Formula & Space group & System & Theory & Remark & Result \\
\hline
Hf$_2$(CN$_2$)N$_2$ & P$\bar{3}$m1 & - & r²SCAN+rVV10 & - & volume 12 Å³/atom \\
AlSi3C3N & Pm & - & SCAN & - & net magnetic moment 0.0 μB/atom \\
Ta$_5$W$_3$ & P4/mmm & wavelength: 1800, thickness: 10 & r²SCAN+rVV10, from the optical spectrum & - & plasma energy of the free electrons 6.98 eV \\
LaInS$_3$ & Pnma & - & HSE06 hybrid DFT & - & theoretical band gap 1.8 eV \\
Ce6GaS12 & R-3 & - & r²SCAN+rVV10 & - & volume 24 Å³/atom \\
Mn2ScO6 & P-31m & - & r2SCAN meta-GGA & without scattering by electrons or spins; metallic, and in good metals electrons carry most of the heat; the lattice part leaves out scattering by electrons, so may be too high & lattice thermal conductivity along a at 300 K by the Boltzmann equation in r2SCAN 11.51 W/(m K); lattice thermal conductivity along b at 300 K by the Boltzmann equation in r2SCAN 11.51 W/(m K); lattice thermal conductivity along c at 300 K by the Boltzmann equation in r2SCAN 7.05 W/(m K); mean lattice thermal conductivity with one isotope of each element at 300 K by the Boltzmann equation in r2SCAN 10.03 W/(m K); lattice thermal conductivity in its best direction at 300 K by the Boltzmann equation in r2SCAN 11.51 W/(m K) \\
Sc$_3$InS$_6$ & C2 & - & r2SCAN meta-GGA & - & net magnetic moment 0.0 μB/atom \\
BaAu$_2$GeSe$_4$ & C222$_1$ & carriers: electrons & HSE06 hybrid DFT & - & least vertical distance from the electrons' band to the next, near its edge, in HSE06, up to 5 eV 0.52 eV \\
CaCu$_2$V$_2$O$_8$ & P$\bar{1}$ & - & r²SCAN+U & - & bulk modulus 83 GPa \\
HgZn2Se3 & Cc & - & strained cells' levels (r²SCAN, without spin-orbit coupling) & - & holes' deformation potential 2.3 eV \\
Bi2MgTiO6 & P21/c & - & r2SCAN meta-GGA & - & density 8.08 g/cm³; energy above competing phases 33 meV/atom; cohesive energy 5.03 eV/atom \\
Na$_2$FeAlSi$_4$O$_{12}$ & C2 & - & r²SCAN+U & - & lowest optical vibration at Γ 121 cm⁻¹ \\
ScCoGe & Pnma & - & GGA-PBEsol & - & net magnetic moment 0.0 μB/atom \\
BiCuTe2 & P3m1 & - & r²SCAN, of the electrons alone, at long wavelengths & - & birefringence 0.980; refractive index 5.168 \\
TiNb$_3$O$_6$ & R$\bar{3}$ & - & r2SCAN meta-GGA & - & density 5.37 g/cm³; energy above competing phases -53 meV/atom; cohesive energy 6.87 eV/atom \\
TlLaS$_2$(0001) surface & R$\bar{3}$m & - & r2SCAN meta-GGA & may be polar & surface energy 0.7 J/m2 \\